- Sc2IrPdIn4 [Amm2]: r2SCAN meta-GGA nearest neighbours (Ir–In) 2.71 Å, nearest neighbours (Pd–In) 2.73 Å, nearest neighbours (Sc–Pd) 2.89 Å, nearest neighbours (Sc–Ir) 2.91 Å
- Ca2MgZn3Si4 [P-4m2]: r2SCAN meta-GGA nearest neighbours (Zn–Si) 2.38 Å, nearest neighbours (Mg–Si) 2.60 Å, nearest neighbours (Ca–Zn) 3.19 Å
- Li3Y2PaTe6 [C2/m]: r2SCAN+rVV10 nearest neighbours (Li–Te) 3.00 Å, nearest neighbours (Y–Te) 3.08 Å, nearest neighbours (Pa–Te) 3.11 Å
- YGaAl2 [Cmcm]: r2SCAN meta-GGA nearest neighbours (Ga–Al) 2.67 Å, nearest neighbours (Y–Ga) 2.98 Å
- Sc6Ir2O [P21/c]: r2SCAN meta-GGA nearest neighbours (Sc–O) 2.19 Å, nearest neighbours (Sc–Ir) 2.60 Å
- YAcF6 [P42/m]: r2SCAN meta-GGA nearest neighbours (Y–F) 2.19 Å, nearest neighbours (Ac–F) 2.40 Å
- Y6Zn5Sn [Cmmm]: r2SCAN meta-GGA nearest neighbours (Y–Zn) 3.00 Å, nearest neighbours (Y–Sn) 3.15 Å
- CuMnBr4 [P2]: r2SCAN+U+rVV10 nearest neighbours (Cu–Br) 2.38 Å, nearest neighbours (Mn–Br) 2.58 Å
- Ca3Mg2V3O12 [I4_1/acd]: r2SCAN+U nearest neighbours (V–O) 1.71 Å, nearest neighbours (Mg–O) 2.06 Å, nearest neighbours (Ca–O) 2.37 Å
- K2LiGeBr5 [Cmc2_1]: r2SCAN+rVV10 nearest neighbours (Li–Br) 2.43 Å, nearest neighbours (Ge–Br) 2.64 Å, nearest neighbours (K–Br) 3.18 Å
- MgCuIn [Pnma]: r2SCAN meta-GGA nearest neighbours (Cu–In) 2.61 Å, nearest neighbours (Mg–Cu) 2.66 Å
- Li4PdCd [Cmcm]: r2SCAN meta-GGA nearest neighbours (Li–Li) 2.53 Å, nearest neighbours (Pd–Cd) 2.76 Å